optB88-vdW//rev-vdW-DF2 predicts that the reaction cyclo[CH2CH2CH2CH2CH2CH]* → cyclo[CH2CH2CH2CH2CHCH]* + H* on Si-terminated TiSi(210) (axes b < c < a) (remark: the same calculation in rev-vdW-DF2 missed its lab check) has a forward barrier Ea,fwd, referenced to the adsorbed reactant of 0.82 eV.
DD-PBE0 on HSE06 geometries gives Si-site P neighboring Si-site P in β-Si3N4 (charge +1, spin 1/2, about C1 symmetry, nucleus: P with 4 N at 1.58 to 1.67 Å, part of the defect, 3.11 Å from the atom with the most spin) (remark: this charge is never the stable one) an integrated spin magnetization in the atom's Voronoi volume of 0.047 electrons.
HSE06 gives O_i near the a-Al2O3/a-InGaZn4O7 interface (2.5 Å into the amorphous InGaZn4O7 from interface 2, bonded to 3 In at charge 0, bonded to 3 In at charge -2, Fermi level at the VBM of amorphous InGaZn4O7, against O2 molecules) (remark: one site in one model; the defect moves or rebonds away from this site; not checked against measurements) an E^f (q = 0) of 0.83 eV.
rev-vdW-DF2//r²SCAN+rVV10 gives trisilylamine adsorbed on bare α-Al2O3(0001) (coverage 0.73 per nm², reacted: split into Si3NH8 (on Al and O) and H (on Al), 1 Si-H bond opened) (remark: not checked against measurements; other products may be lower) an E_ads for reactive adsorption from the gas phase (negative if exothermic) of -2.34 eV.
r²SCAN gives a Ga atom (bonded to 4 O; 2.68 Å from the defect) at an O vacancy holding one H (charge +1; as H on metal; the missing O was bonded to 1 In, 1 Ga and 2 Zn; nearest metals In at 2.0 Å, Zn at 2.3 Å, Zn at 2.4 Å, Ga at 2.7 Å and Zn at 3.5 Å) in amorphous In-Ga-Zn oxide (In:Ga:Zn = 1:1:2) (remark: not checked against measurements; a learned potential made the glass; includes a lasting rearrangement of the glass; without the cell's charged background, about 0.2 eV higher per unit of positive charge; with the core hole its sign may differ) an initial-state Ga 1s core-level binding energy shift relative to the Ga average in the defect-free film of 0.16 eV and an initial-state Ga 1s core-level binding energy shift relative to the same atom in the defect-free structure of -0.22 eV.
scalar-relativistic CCSD(T) predicts that a free pair of neutral hydrogen and lutetium atoms (lowest state found, referenced to the free atoms) (remark: not checked against measurements) has an energy relative to the separated atoms at R = 1.3 Å of 0.070 eV, an energy relative to the separated atoms at R = 1.4 Å of -1.276 eV and an energy relative to the separated atoms at R = 1.5 Å of -2.191 eV.
r²SCAN ΔSCF gives an In atom (with a share of the trapped electrons; neighbours O at 2.13, 2.19, 2.21 and 2.34 Å; nearest metal Ga at 2.72 Å; 2.93 Å from the defect) at interstitial H (charge -1; as a hydroxyl; nearest metals Zn at 2.4 Å, In at 2.5 Å, In at 2.5 Å, In at 2.6 Å and In at 2.9 Å) in amorphous In-Ga-Zn oxide (In:Ga:Zn = 2:3:1) (remark: not checked against measurements; a learned potential made the glass; metals trap two of the electrons, and in HSE06 such forms are almost never as stable as charge +1; includes a lasting rearrangement of the glass; without the cell's charged background, about 0.2 eV higher per unit of positive charge) an In 3d core-level binding energy shift relative to the In average in the defect-free film of -0.35 eV.
HSE06 on r²SCAN geometries predicts that an O atom (bonded to 2 In and 1 Zn; 3.25 Å from the defect) at an O vacancy (charge 0; the missing O was bonded to 2 In and 1 Zn; nearest metals In at 1.7 Å, Zn at 2.0 Å, In at 2.2 Å, In at 3.1 Å and Zn at 3.8 Å) in In-Zn-O in the amorphous phase (In:Zn at. ratio 1:1) (remark: such values missed their lab check; a learned potential made the glass) has a C_Q (e²qQ/h) of ¹⁷O of 2.96 MHz.